Crystal  Space group  Case  Theory  Remark  Result
hydroxylated (-111)-oriented monoclinic HfO2 surface with 2.3 × 10¹⁴ terminal and 2.3 × 10¹⁴ bridging OH per cm²  -  band of the skeletal bend at C bonded to Mo and O (mixed with the skeletal bend at Mo bonded to five C and O; skeletal bend at O bonded to C and Hf; the highest in wavenumber of 4 such; 2 modes per cell) at the reacting site after the step Mo(CO)6 → Mo(CO)5* + CO, cell area 1.3 nm²  rev-vdW-DF2  such values missed their lab check in r2SCAN+rVV10; the product may have lower forms  harmonic wavenumber (intensity-weighted mean) 529 cm-1
indium monophosphide (InP)  -  N(P)–V(P), charge -1, C1 symmetry, local vibrational mode: the 3rd highest of 3  DFT-r2SCAN  -  harmonic wavenumber 395 cm-1; harmonic wavenumber (64-site cell, one k-point) 397 cm-1; harmonic wavenumber (¹⁵N in place of ¹⁴N at the defect's N) 383 cm-1
OH-terminated α-cristobalite SiO2(101) with 4.9 single Si-OH groups per nm²  -  loss peak (mostly the umbrella of CH3 bonded to Si) in the infrared difference spectrum (after less before, reacting groups only, field normal to the surface, 20 cm-1 line width) of the step O-SiMe3* + SiH2Cl2 → O-SiH2Cl* + SiMe3Cl (earlier: SiMe3(NMe2) binds at O-H and loses NMe2 as HNMe2), cell area 1.6 nm²  r2SCAN+rVV10  such values missed their lab check in r2SCAN+rVV10; the product may have lower forms  harmonic wavenumber 1274 cm-1
amorphous InGaZnO4 with a surface OH density of 6.9 nm⁻²  -  band of the bend of OH bonded to two Zn (the 3rd highest in wavenumber of 3 such; one mode per cell) at the reacting site before the step O-MoO2Cl* + H2O → O-MoO2(OH)* + HCl (earlier: MoO2Cl2 binds at O-H and loses Cl as HCl), cell area 1.2 nm²  rev-vdW-DF2  such values missed their lab check in r2SCAN+rVV10; one small patch, and a learned potential made the glass  harmonic wavenumber 843 cm-1
cubic Y2O3  Ia-3  N on O's site next to Si on Y's site, charge 0, C1 symmetry, local vibrational mode: the 2nd highest of 4, mainly a stretch of O-Si  PBEsol at r2SCAN's lattice  its lab check passed, but had no case like this  harmonic wavenumber 678 cm-1
bare Mo(110)  -  band of the antisymmetric deformation of CH3 bonded to C (4 modes per cell) at the reacting site after the step AlMe2(OiPr) → AlMe(OiPr)* + Me*, 1.1 nm² cell  r2SCAN+rVV10  such values missed their lab check in r2SCAN+rVV10; the product may have lower forms  harmonic wavenumber (intensity-weighted mean) 1471 cm-1; harmonic wavenumber with D in place of H 1059 cm-1
NH2/NH-terminated β-Si3N4(0001) (6.0 NH2 nm⁻², 6.0 NH nm⁻²)  -  band of the N-H stretch of weakly hydrogen-bonded NH bonded to Ru and Si (one mode per cell) at the reacting site after the step N-H* + Ru(EtCp)(dmpd) → N-Ru(EtCp)* + Hdmpd (dmpd = 2,4-dimethylpentadienyl), cell area 1.5 nm²  rev-vdW-DF2  such values missed their lab check in r2SCAN+rVV10; the product may have lower forms  harmonic wavenumber 3415 cm-1
zinc-blende SiGe  -  B(Ge)–P(Ge), an ordered alloy, charge 0, Cs symmetry, local vibrational mode: the 7th highest of 10, in a phonon gap  DFT-r2SCAN  its lab check passed, but had no case like this  harmonic wavenumber 290 cm-1; harmonic wavenumber (¹⁰B in place of ¹¹B at the defect's B) 292 cm-1
2H-tungsten(IV) selenide  P6_3/mmc, #194  Cl(Se)–P(Se), 2H polytype, at the measured lattice, charge 0, C3v symmetry, local vibrational mode: the 2nd highest of 2, 2-fold degenerate  DFT-r2SCAN  -  harmonic wavenumber 346 cm-1; harmonic wavenumber (from the fewer displacements used to compare functionals) 348 cm-1
bare (0001)-oriented Ru  -  band of the bend of CH bonded to two C and Ru (mixed with the C-C stretch of CH bonded to two C and Ru; C-C stretch of CH bonded to two C; the 4th highest in wavenumber of 6 such; 2 modes per cell) at the reacting site before the step C5H5* + H* → CpH (earlier: CpH dissociates at a bond to H), cell area 1.0 nm²  r2SCAN+rVV10  such values missed their lab check in r2SCAN+rVV10  harmonic wavenumber (intensity-weighted mean) 956 cm-1; harmonic wavenumber with D in place of H 743 cm-1
H-passivated Si(100)-2×1 surface made up of H–Si–Si–H dimers  -  band of the Mo-N stretch of N bonded to two C and Mo (mixed with the skeletal bend at Mo bonded to three N and Si; symmetric N-C stretch of CH3 bonded to N; one mode per cell) at the reacting site after the step Si-H* + Mo(NtBu)2(NMe2)2 → Si-Mo(NtBu)2(NMe2)* + HNMe2, cell area 1.2 nm²  r2SCAN+rVV10  the product may have lower forms  harmonic wavenumber 588 cm-1; harmonic wavenumber with D in place of H 541 cm-1
hydroxyl-terminated α-Al2O3(0001) (15.3 μ-OH/nm²)  -  band of the antisymmetric deformation of CH3 bonded to Al (4 modes per cell) at the reacting site after the step O-SiMe3* + AlMe3 → O-AlMe2* + SiMe4 (earlier: SiMe3(NMe2) binds at O-H and loses NMe2 as HNMe2), cell area 1.4 nm²  rev-vdW-DF2  such values missed their lab check in r2SCAN+rVV10; the product may have lower forms  harmonic wavenumber (intensity-weighted mean) 1425 cm-1
bare Ir(111)  -  band of the Ir-C stretch of CH2 bonded to C and Ir (mixed with the skeletal bend at CH2 bonded to two C; one mode per cell) at the reacting site after the step Ru(EtCp)2 → C14H17Ru* + H* (Ru(EtCp)2 dissociates at a C-H bond of an ethyl's CH3), 1.0 nm² cell  r2SCAN+rVV10  such values missed their lab check in r2SCAN+rVV10; the product may have lower forms  harmonic wavenumber 477 cm-1; harmonic wavenumber with D in place of H 438 cm-1
NH2/H-terminated GaN(10-10) (one NH2 on each surface Ga, one H on each surface N)  -  band of the wag of NH2 bonded to Ga (one mode per cell) at the reacting site after the step N-H* + SiMe3(NMe2) → N-SiMe3* + HNMe2, cell area 1.0 nm²  DFT-PBEsol  another conformer than in r2SCAN+rVV10; the product may have lower forms  harmonic wavenumber 720 cm-1
dimerized Ge(100)-(2×1) slab with one Ge–OH and one Ge–H bond per dimer (all Ge–OH on the same side of the row)  -  band of the N-C stretch of CH3 bonded to N (mixed with the C-C stretch of CH3 bonded to C; the lower in wavenumber of 2 such; one mode per cell) at the reacting site after the step O-H* + Hf(NEtMe)4 → O-Hf(NEtMe)3* + HNEtMe, cell area 1.3 nm²  DFT-PBEsol  the product may have lower forms  harmonic wavenumber 1018 cm-1
bare (111)-oriented Rh  -  band of the rock of CH3 bonded to Al and Rh (the lower in wavenumber of 2 such; one mode per cell) at the reacting site before the step Cl* + AlMe2* → AlMe2Cl (earlier: AlMe2Cl monomer dissociates at its bond to Cl), cell area 1.0 nm²  r2SCAN+rVV10  such values missed their lab check in r2SCAN+rVV10  harmonic wavenumber 607 cm-1; harmonic wavenumber with D in place of H 449 cm-1
aluminium arsenide (AlAs)  -  V(As)–H(i), charge 0, C2v symmetry, local vibrational mode: the 3rd highest of 7, a bend or wag of H across its bonds to Al and Al  RPBE at r2SCAN's lattice  the cell may be too small; may depend on the cell's size and k-points  harmonic wavenumber 616 cm-1
θ_O = 0.5 ML on W(110), threefold hollow sites, (2×1)  -  band of the skeletal bend at N bonded to two C and two W (mixed with the antisymmetric W-N stretch of N bonded to two C and two W; the lower in wavenumber of 2 such; one mode per cell) at the reacting site after the step SiMe3(NMe2) → SiMe3* + NMe2*, cell area 1.1 nm²  r2SCAN+rVV10  such values missed their lab check in r2SCAN+rVV10; the product may have lower forms  harmonic wavenumber 461 cm-1; harmonic wavenumber with D in place of H 409 cm-1
4H-SiC  P63mc  Mg on Si's site next to vanadium (V, which isn't a vacancy) on Si's site, 4H polytype, charge +1, Cs symmetry, local vibrational mode: the 3rd highest of 4, mostly of atoms other than the defect's Mg, in a phonon gap  HSE06 at r2SCAN's lattice  its lab check passed, but had no case like this  harmonic wavenumber 653 cm-1
bare GaAs(110)  -  band of the antisymmetric C-H stretch of CH3 bonded to Si (6 modes per cell) at the reacting site after the step SiMe3(NMe2) → SiMe3* + NMe2*, 1.4 nm² cell  r2SCAN+rVV10  the product may have lower forms  harmonic wavenumber (intensity-weighted mean) 3088 cm-1; anharmonic wavenumber (Morse estimate) 2959 cm-1; harmonic wavenumber with D in place of H 2284 cm-1
hexagonal lanthanum sesquioxide  -  H(i)–H(i), charge 0, C2h symmetry, local vibrational mode: the 3rd highest of 4, mainly a rattling of the whole H2 molecule  RPBE at r2SCAN's lattice  -  harmonic wavenumber 708 cm-1